{"compound": "Ta4Mo2Ga3C3", "space_group": "C2/c, no. 15", "method": "DFT (r2SCAN)", "plasma energy ħω_p [eV]": 3.58, "vF,rms [×10⁵ m/s]": 4.10, "product of resistivity and mean free path [×10⁻¹⁶ Ω m²]": 16.9, "plasma frequency along the direction where it is lowest [eV]": 2.36, "maximum plasma frequency [eV]": 4.14, "resistivity × MFP along the best axis [×10⁻¹⁶ Ω m²]": 13.1}
{"compound": "Y2CrGaC", "space_group": "P4/mmm, no. 123", "method": "DFT (r2SCAN)", "plasma energy ħω_p [eV]": 2.59, "vF,rms [×10⁵ m/s]": 3.36, "product of resistivity and mean free path [×10⁻¹⁶ Ω m²]": 27.4, "plasma frequency along the direction where it is lowest [eV]": 2.09, "maximum plasma frequency [eV]": 3.38, "resistivity × MFP along the best axis [×10⁻¹⁶ Ω m²]": 17.1}
{"compound": "Cs2ZnV3F12", "space_group": "R-3m, no. 166", "method": "r2SCAN+U", "plasma energy ħω_p [eV]": 0.35, "vF,rms [×10⁵ m/s]": 0.60, "product of resistivity and mean free path [×10⁻¹⁶ Ω m²]": 259, "plasma frequency along the direction where it is lowest [eV]": 0.09, "maximum plasma frequency [eV]": 0.42, "resistivity × MFP along the best axis [×10⁻¹⁶ Ω m²]": 177}
{"compound": "Pd6AlBi", "space_group": "P4/mmm, no. 123", "method": "DFT (r2SCAN)", "plasma energy ħω_p [eV]": 2.59, "vF,rms [×10⁵ m/s]": 4.47, "product of resistivity and mean free path [×10⁻¹⁶ Ω m²]": 38.8, "plasma frequency along the direction where it is lowest [eV]": 2.54, "maximum plasma frequency [eV]": 2.61, "resistivity × MFP along the best axis [×10⁻¹⁶ Ω m²]": 37.4}
{"compound": "Ca2YHfSb4", "space_group": "P2/m, no. 10", "method": "r2SCAN+rVV10", "plasma energy ħω_p [eV]": 2.87, "vF,rms [×10⁵ m/s]": 5.70, "product of resistivity and mean free path [×10⁻¹⁶ Ω m²]": 36.1, "plasma frequency along the direction where it is lowest [eV]": 2.25, "maximum plasma frequency [eV]": 3.14, "resistivity × MFP along the best axis [×10⁻¹⁶ Ω m²]": 29.6}
{"compound": "CrNi9Sb2", "space_group": "P4/mmm, no. 123", "method": "DFT (r2SCAN)", "plasma energy ħω_p [eV]": 2.42, "vF,rms [×10⁵ m/s]": 2.03, "product of resistivity and mean free path [×10⁻¹⁶ Ω m²]": 19.3, "plasma frequency along the direction where it is lowest [eV]": 2.29, "maximum plasma frequency [eV]": 2.48, "resistivity × MFP along the best axis [×10⁻¹⁶ Ω m²]": 17.6}
{"compound": "La3Co2Si2N3", "space_group": "I4/mmm, no. 139", "method": "DFT (r2SCAN)", "plasma energy ħω_p [eV]": 2.68, "vF,rms [×10⁵ m/s]": 3.61, "product of resistivity and mean free path [×10⁻¹⁶ Ω m²]": 26.8, "plasma frequency along the direction where it is lowest [eV]": 1.78, "maximum plasma frequency [eV]": 3.03, "resistivity × MFP along the best axis [×10⁻¹⁶ Ω m²]": 20.7}
{"compound": "Sc3Rh4Si4", "space_group": "Immm", "method": "DFT (r2SCAN)", "plasma energy ħω_p [eV]": 3.28, "vF,rms [×10⁵ m/s]": 3.85, "product of resistivity and mean free path [×10⁻¹⁶ Ω m²]": 18.8, "plasma frequency along the direction where it is lowest [eV]": 2.71, "maximum plasma frequency [eV]": 4.14, "resistivity × MFP along the best axis [×10⁻¹⁶ Ω m²]": 11.8}
{"compound": "Li3TiPt4", "space_group": "I4/mmm, no. 139", "method": "DFT (r2SCAN)", "plasma energy ħω_p [eV]": 5.42, "vF,rms [×10⁵ m/s]": 8.06, "product of resistivity and mean free path [×10⁻¹⁶ Ω m²]": 14.1, "plasma frequency along the direction where it is lowest [eV]": 5.12, "maximum plasma frequency [eV]": 5.97, "resistivity × MFP along the best axis [×10⁻¹⁶ Ω m²]": 11.8}
{"compound": "Ba4Pt2Ag5", "space_group": "P2/m", "method": "DFT (r2SCAN)", "plasma energy ħω_p [eV]": 2.73, "vF,rms [×10⁵ m/s]": 5.25, "product of resistivity and mean free path [×10⁻¹⁶ Ω m²]": 35.7, "plasma frequency along the direction where it is lowest [eV]": 2.58, "maximum plasma frequency [eV]": 2.90, "resistivity × MFP along the best axis [×10⁻¹⁶ Ω m²]": 31.3}
{"compound": "SrZnGe", "space_group": "P-6m2, no. 187", "method": "DFT (r2SCAN)", "plasma energy ħω_p [eV]": 2.71, "vF,rms [×10⁵ m/s]": 4.44, "product of resistivity and mean free path [×10⁻¹⁶ Ω m²]": 35.0, "plasma frequency along the direction where it is lowest [eV]": 1.85, "maximum plasma frequency [eV]": 3.05, "resistivity × MFP along the best axis [×10⁻¹⁶ Ω m²]": 29.9}
{"compound": "MgMnB4", "space_group": "Pbam, no. 55", "method": "DFT (r2SCAN)", "plasma energy ħω_p [eV]": 0.69, "vF,rms [×10⁵ m/s]": 1.27, "product of resistivity and mean free path [×10⁻¹⁶ Ω m²]": 138, "plasma frequency along the direction where it is lowest [eV]": 0.66, "maximum plasma frequency [eV]": 0.75, "resistivity × MFP along the best axis [×10⁻¹⁶ Ω m²]": 122}